Formula & Space group & Case & Theory & Remark & Result \\
\hline
AgCN4H4 & P-1 & Pt substituting for Ag, 1 in 4 & LDA & doubtful: it includes the strain energy of another functional's geometry & substitution energy E$_{sub}$ 1.39 eV \\
AgScSeSrTe$_2$ & Cmcm, #63 & point defect $\mathrm{O_{i}}^{0}$, cell size N$_{atoms}$ = 36 & AM05 & - & calculated largest gap near E$_F$ 0.810 eV; calculated energy separation between the highest filled and lowest empty states 0.810 eV \\
Hf$_2$S$_{10}$Sn$_3$ & P$\bar{3}$m1, #164 & point defect $\mathrm{v_{S}}^{0}$ (site 4 of 5), pure-element reservoirs, 45-atom supercell & rev-vdW-DF2 & doubtful: it includes the strain energy of another functional's geometry & E$_f$ 1.45 eV \\
wurtzite MgSe & P63mc & Si substituting for Se, 1 in 36 & r²SCAN & doubtful & maximum site-projected spin moment 0.761 Bohr magnetons \\
Bi$_2$Ga$_2$Sb$_2$Te$_9$ & C2/m, #12 & isolated sheet, thickness of 2 layers & HSE & doubtful: this k-mesh is coarse for a metal & valence band maximum below the vacuum level 5.07 eV \\
Nb2W2Ge3Si5 & Pmm2 & Bi substituting for Ge (site 2 of 3), 1 in 6 & GAM & - & electronic DOS in a window of about ±0.4 eV centered on the Fermi energy 0.270 states/eV per atom \\
PtZn$_7$ & Fm$\bar{3}$m, #225 & point defect $\mathrm{Au_{Pt}}$, site fraction 1/4 & HSE & - & electronic DOS in a window of about ±0.4 eV centered on the Fermi energy 0.235 states/eV per atom \\
AgBO2 & C2/c & (001) surface, 3.8 Å film & HSE & - & mean NN distance 1.521 Å; slab thickness between the outermost nuclei 2.928 Å; shortest interatomic distance 1.283 Å \\
Ni$_2$PTe$_2$ & P6$_3$/mmc, #194 & - & OFR2 & - & electronic DOS in a window of about ±0.2 eV centered on the Fermi energy 0.550 states/eV per atom \\
MoNbSeTe$_3$ & P3m1, #156 & point defect $\mathrm{Sb_{Nb}}$, site fraction 1/4 & PBEsol+DMFT & - & maximum PM-phase persistent d-shell moment 0.128 Bohr magnetons; largest instantaneous d-shell magnetic moment 1.797 Bohr magnetons \\
Al$_4$Mo$_2$NbPt$_4$ & Cm, #8 & - & HSEsol & doubtful: the average over energy may be far from the value at the Fermi level itself, and can even change the other way & electronic DOS in a window of about ±0.4 eV centered on the Fermi energy 0.318 states/eV per atom \\
Hf$_3$S$_2$SeTe$_3$ & P31m, #157 & point defect $\mathrm{v_{Te}}^{0}$, pure-element reservoirs, 27-atom supercell & rev-vdW-DF2 & doubtful: it includes the strain energy of another functional's geometry & E$_f$ 2.76 eV \\
B$_2$CrW & I4$_1$md, #109 & - & GGA-PBEsol & - & electronic DOS in a window of about ±0.4 eV centered on the Fermi energy 0.531 states/eV per atom \\
SbSc$_2$Te(11$\bar{2}$0) surface & R3m, #160 & 4.0 Å slab & GGA-PBEsol & - & work function 4.07 eV \\
Ru2Cl5I & Amm2 & Pt substituting for Ru, 1 in 8 & r2SCAN+rVV10 & - & electronic DOS in a window of about ±0.4 eV centered on the Fermi energy 0.571 states/eV per atom \\
Mg$_5$Pd & P4/mmm, #123 & point defect $\mathrm{Mg_{Pd}}^{0}$, 24-atom supercell, Pd-rich conditions & vdW-DF-cx & doubtful: it includes the strain energy of another functional's geometry & E$_f$ 2.13 eV \\